First-principles data

Calculations on AcAgOSe in P4/nmm with HSE06 hybrid DFT yield a calculated lowest direct band-gap energy E$_{dir}$ of 1.969 eV.
With GGA-PBEsol, we obtain for PbGe$_2$ (lead germanide) in Imm2, No. 44 (remark: without LO-TO splitting) a highest optical phonon frequency at Γ of 244 1/cm.
With HSE06 hybrid DFT, we obtain for Ga$_7$As$_5$Sb$_2$ in I-4m2, No. 119 (fixed Al$_7$As$_5$Sb$_2$ cell) a calculated energy band gap of 0.80 eV.
Calculations on CdZn$_3$Se$_3$Te in Pmm2, No. 25 (uniaxially strained by -1.2% along [010]) with Stillinger-Weber (force field) (remark: without LO-TO splitting) yield a highest optical phonon frequency at Γ of 321 1/cm.
Calculations on RbAgSeTe$_2$ in C2/c, No. 15 with vdW-DF3-opt2 yield a DOS within ~0.4 eV of E$_F$ of 0.267 states/eV per atom.
Calculations on Ru$_2$NiAl$_3$ intermetallic in P-3m1, No. 164 (under 2.5 GPa) with HSE12s yield a wavenumber of the lowest-lying optical phonon at the Brillouin zone centre (negative if imaginary) of 213.9 1/cm.
With SevenNet-l3i5 (machine-learned potential), we obtain for hexagonal Ni$_3$Sn a wavenumber of the lowest-lying optical phonon at the Brillouin zone centre (negative if imaginary) of 82.53 1/cm.
Calculations on Zn$_2$Sn$_3$O$_8$ (zinc tin oxide) in C2/m, No. 12 with r2SCAN+D3(BJ) yield a static ε$_r$ of 11.4.
With AM05, we obtain for Pb$_3$CdSe$_2$Te$_2$ in R-3m, No. 166 (remark: doubtful: it includes the strain energy of another functional's geometry) a ΔE$_f$ of -0.41 eV/atom.
Calculations on CoPt$_8$ intermetallic in I4/mmm, No. 139 (under 10 GPa) with HSEsol yield a net magnetization of 0.49 μB per atom.
With HSE06 hybrid DFT, we obtain for TiHfSb (titanium hafnium antimonide) in I4/mmm, No. 139 a calculated energy band gap of 0.00 eV.
With HSE06 hybrid DFT, we obtain for FeAu$_7$ intermetallic in Fm-3m, No. 225 (remark: not the ground state) a wavenumber of the lowest-lying optical phonon at the Brillouin zone centre (negative if imaginary) of 45.16 1/cm.